Simulation summary

cubic Mo (space group Im-3m), freestanding 0.73 nm (111) film, slab of 8 atomic layers, ordered Cl adlayer (5.8 atoms/nm²) on the top surface, 300 K, transport along [10-1] by PBEsol on rescaled r2SCAN geometries (remark: not checked against measurements) → ballistic conductance normalised to width 5.53 G₀/nm, specific ballistic conductance G<sub>b</sub>/A 0.593 ×10¹⁵ S/m², ballistic conductance per area normalized to the bulk value 0.480, conductivity ratio σ/σ<sub>bulk</sub> assuming equal, constant relaxation times 0.140, ballistic conductance normalised by that of the bare film for the same transport direction 0.778
RuAl (space group Pm-3m), free-standing 1.04 nm thick (100) film, 7 atomic layers, both faces Al-terminated, with 5.6 N atoms/nm² adsorbed in an ordered layer on the top face, 300 K, current along [010] by r2SCAN meta-GGA (remark: not checked against measurements) → ballistic conductance normalised to width 7.56 G₀/nm, specific ballistic conductance G<sub>b</sub>/A 0.561 ×10¹⁵ S/m², ballistic conductance per area normalized to the bulk value 0.443, conductivity ratio σ/σ<sub>bulk</sub> assuming equal, constant relaxation times 0.477, ballistic conductance normalised by that of the bare film for the same transport direction 0.742
hexagonal tantalum nitride (TaN) (space group P-6m2), freestanding 1.17 nm (11-20) film, at 300 K, for charge transport in the [1-100] direction in a slab of 8 atomic planes by PBEsol on rescaled r2SCAN geometries (remark: not checked against measurements; functionals differ widely on its moments) → ballistic conductance per unit width for a Fermi level shift of -0.2 eV 4.29 G₀/nm, ballistic conductance per unit width for a Fermi level shift of -0.1 eV 4.25 G₀/nm, ballistic conductance per unit width for a Fermi level shift of +0.1 eV 4.23 G₀/nm, ballistic conductance per unit width for a Fermi level shift of +0.2 eV 4.15 G₀/nm
hexagonal molybdenum phosphide (MoP) (space group P-6m2), freestanding 0.8 nm (0001) film, 5 atomic planes, both outermost planes P, [1-100] transport at 300 K by RPBE on rescaled r2SCAN geometries (remark: not checked against measurements) → ballistic conductance per unit width for a Fermi level shift of -0.2 eV 10.9 G₀/nm, ballistic conductance per unit width for a Fermi level shift of -0.1 eV 10.8 G₀/nm, ballistic conductance per unit width for a Fermi level shift of +0.1 eV 5.44 G₀/nm, ballistic conductance per unit width for a Fermi level shift of +0.2 eV 3.71 G₀/nm
cubic Cu (space group Fm-3m), freestanding 0.62 nm (111) film, slab of 3 atomic layers, ordered N adlayer (9 atoms/nm²) on the top surface, 300 K, transport along [1-21] by RPBE on rescaled r2SCAN geometries (remark: not checked against measurements) → ballistic conductance per unit width for a Fermi level shift of -0.2 eV 6.06 G₀/nm, ballistic conductance per unit width for a Fermi level shift of -0.1 eV 6.37 G₀/nm, ballistic conductance per unit width for a Fermi level shift of +0.1 eV 4.66 G₀/nm, ballistic conductance per unit width for a Fermi level shift of +0.2 eV 4.06 G₀/nm
cubic nickel silicide (NiSi<sub>2</sub>) (space group Fm-3m), freestanding 0.45 nm (100) film, 3 atomic planes, both outermost planes Si, [011] transport at 300 K by r2SCAN meta-GGA (remark: not checked against measurements) → ballistic conductance per unit width for a Fermi level shift of -0.2 eV 8.37 G₀/nm, ballistic conductance per unit width for a Fermi level shift of -0.1 eV 8.75 G₀/nm, ballistic conductance per unit width for a Fermi level shift of +0.1 eV 8.66 G₀/nm, ballistic conductance per unit width for a Fermi level shift of +0.2 eV 8.60 G₀/nm
tetragonal tungsten silicide (WSi<sub>2</sub>) (space group I4/mmm), freestanding 2.27 nm (110) film, at 300 K, for charge transport in the [1-10] direction in a slab of 10 atomic planes by PBEsol + non-self-consistent spin-orbit coupling on rescaled r2SCAN geometries (remark: not checked against measurements) → ballistic conductance normalised to width 8.83 G₀/nm, specific ballistic conductance G<sub>b</sub>/A 0.302 ×10¹⁵ S/m², ballistic conductance per area normalized to the bulk value 2.28, conductivity ratio σ/σ<sub>bulk</sub> assuming equal, constant relaxation times 1.09
cubic Al (space group Fm-3m), freestanding 0.69 nm (111) film, slab of 3 atomic layers, ordered N adlayer (7.3 atoms/nm²) on the top surface, 300 K, transport along [10-1] by RPBE on rescaled r2SCAN geometries (remark: not checked against measurements) → ballistic conductance per unit width for a Fermi level shift of -0.2 eV 7.84 G₀/nm, ballistic conductance per unit width for a Fermi level shift of -0.1 eV 7.84 G₀/nm, ballistic conductance per unit width for a Fermi level shift of +0.1 eV 7.45 G₀/nm, ballistic conductance per unit width for a Fermi level shift of +0.2 eV 7.89 G₀/nm